r²SCAN run on chlorine interstitial near the heterointerface of an amorphous HfO₂ film on amorphous InGaZn₄O₇, 3.2 Å into the amorphous InGaZn4O7 from interface 2, bonded to 3 Hf + 1 In + 1 Zn at charge +3, bonded to 2 Zn at charge -1 (remark: one site in one model; a metastable level in HSE06; the glass itself may hold the carrier; the same calculation in HSE06 missed its lab check) finished: (0/-1) charge transition level above the VBM of amorphous InGaZn₄O₇ = 0.67 eV